First-principles data

Compound	Case	Functional	Remark	Short lattice constant of the pseudocubic cell [Å]	Intermediate pseudocubic lattice constant [Å]	Largest pseudocubic lattice parameter [Å]
tetragonal (P42/nmc) ZrO2 with Ho on 6.25% of the cation sites and compensating vacancies on 1.56% of the O sites	stress-free, one quasi-random Zr30Ho2O63 cell	DFT-PBEsol	not checked against measurements	5.084	5.091	5.159
Sc-substituted Pbca ZrO2 (antipolar orthorhombic), Sc/(all cations) = 12.5%, compensating O vacancy site fraction = 3.12%	in-plane lattice fixed to the polar phase's (111) plane at -2% biaxial strain, most stable orientation of this phase, one Zr28Sc4O62 special quasirandom structure	DFT-PBEsol	not checked against measurements	4.987	5.062	5.183
HfO2 + 3.12 at.% Y + 3.12 at.% P (cation basis), orthorhombic Pbca, antipolar	stress-free, Hf30YPO64 SQS supercell, one configuration	r2SCAN+rVV10	not checked against measurements	4.998	5.074	5.239
monoclinic (P21/c) ZrO2 where Sc occupies 3.12% of the cation sites and H occupies 1.56% of the anion sites	stress-free, Zr31ScO63H SQS supercell, one configuration	hybrid DFT (HSE06)	not checked against measurements	5.150	5.191	5.320
polar orthorhombic (Pca21) HfO2 with Er on 6.25% of the cation sites and compensating vacancies on 1.56% of the O sites	clamped to the polar phase's (001) plane at 0% biaxial strain, in its own lowest orientation, one quasi-random Hf30Er2O63 cell	DFT (r2SCAN)	not checked against measurements	5.044	5.087	5.260
Sc-substituted Pbca HfO2 (antipolar orthorhombic), Sc/(all cations) = 6.25%, compensating O vacancy site fraction = 1.56%	in-plane lattice fixed to the polar phase's (111) plane at -2% biaxial strain, most stable orientation of this phase, one Hf30Sc2O63 special quasirandom structure	r2SCAN+rVV10	not checked against measurements	4.964	5.023	5.184
monoclinic (P21/c) ZrO2 where Y occupies 3.12% of the cation sites and Cl occupies 1.56% of the anion sites	stress-free, Zr31YO63Cl SQS supercell, one configuration	DFT (LDA)	not checked against measurements	5.101	5.216	5.224
(Sc, V) co-doped monoclinic HfO2 (P21/c) with 9.38% Sc and 9.38% V on the cation sites	stress-free, Hf26Sc3V3O64 SQS supercell, one configuration	hybrid DFT (HSE06)	not checked against measurements	5.096	5.118	5.329